According to WC, a substitutional Pb impurity at the Ti site (PbTi) in TiTaMo6 [P4/mmm] (1 out of 4) has a density of states within about 0.4 eV of the Fermi energy of 0.700 states/eV per atom.
At the r2SCAN+D3(BJ) level, WSTe [P3m1] shows a density of states within about 0.4 eV of the Fermi energy of 0.052 states/eV per atom.
According to PBEsol, LaYSi [I4/mmm] has a density of states within about 0.4 eV of the Fermi energy of 1.078 states/eV per atom.
At the PBEsol level, a neutral vacant Ti site (VTi) (next to 2 C and 4 N) in Ti5CN4 [C2/m] (periodic cell with 30 atoms) shows a density of states within about 0.4 eV of the Fermi energy of 0.293 states/eV per atom.
According to LDA, SbTe2 [P-3m1] has a density of states within about 0.4 eV of the Fermi energy of 0.564 states/eV per atom.
At the PBEsol level, TiNiSi2 [P4/mmm] shows a density of states within about 0.4 eV of the Fermi energy of 0.505 states/eV per atom.
At the r2SCAN+rVV10 level, WGeSi [Cm] shows a density of states within about 0.4 eV of the Fermi energy of 0.153 states/eV per atom.
According to PBE+D3(BJ), a neutral vacant Mo site (VMo) (site 1 of 2) in TaWMo2Se8 [Pmm2] (periodic cell with 24 atoms) has a density of states within about 0.4 eV of the Fermi energy of 0.307 states/eV per atom.
According to LDA, the (10-10) WAs surface [P6_3mc] (5.2 Å thin film) has a density of states within about 0.4 eV of the Fermi energy of 0.688 states/eV per atom.
At the PBE level, a substitutional Ga impurity at the Al site (GaAl) in Zr10Al3Sb3 [P-62m] (1 out of 6) shows a density of states within about 0.4 eV of the Fermi energy of 0.660 states/eV per atom.
At the r2SCAN level, neutral Sn on the Ge site (SnGe) (site 2 of 5) in SnGe5 [P3m1] (periodic cell with 24 atoms) shows a density of states within about 0.4 eV of the Fermi energy of 0.051 states/eV per atom.
At the PBEsol level, a substitutional Mn impurity at the Co site (MnCo) in CoNi3Si4 [R3] (1 out of 4) shows a density of states within about 0.4 eV of the Fermi energy of 0.324 states/eV per atom.
According to r2SCAN, a neutral N interstitial (N_i) in NbVN2 [Pmm2] (periodic cell with 32 atoms) has a density of states within about 0.4 eV of the Fermi energy of 0.170 states/eV per atom.
According to PBE, Li [Fm-3m] has a density of states within about 0.4 eV of the Fermi energy of 0.497 states/eV per atom, an arithmetic mean of the Voigt and Reuss shear moduli of 5.79 GPa, a modulus of elasticity (Hill average) of 15.27 GPa, a single-crystal elastic constant C11 of 16.31 GPa, a single-crystal elastic constant C12 of 12.78 GPa and a single-crystal elastic constant C44 of 12.10 GPa. In experiments on Li (bcc, Im-3m), the shear modulus is 4.3 GPa and the Young's modulus is 11 GPa (298 K).
At the r2SCAN level, Pt2ZnCoO4 [P2/m] (remark: doubtful) shows a density of states within about 0.4 eV of the Fermi energy of 0.461 states/eV per atom.
At the r2SCAN level, a substitutional H impurity at the O site (HO) (next to 2 Ir and 1 Ti) in TiIrO4 [Cmmm] (1 out of 16) shows a density of states within about 0.4 eV of the Fermi energy of 0.295 states/eV per atom.